Sc2InSi2 (space group P4/mbm)
functional: r²SCAN
electronic density of states near the Fermi level (within about 0.4 eV): 0.411 states/eV per atom
Voigt–Reuss–Hill shear modulus: 61.80 GPa
Young's modulus E in the Hill approximation: 152.2 GPa
elastic stiffness constant C11: 160.0 GPa
elastic stiffness constant C12: 73.73 GPa
elastic stiffness constant C13: 55.21 GPa

FeGa (space group R-3m, No. 166), Zn incorporated on the Ga sublattice (site 3 of 3), 1 of 13 replaced
functional: PBEsol
electronic density of states near the Fermi level (within about 0.4 eV): 0.749 states/eV per atom
spin polarization around the Fermi energy: -30.40 %
total spin moment m_s of the cell: 23.14 μ_B
max. atomic spin moment m_s: 2.112 μ_B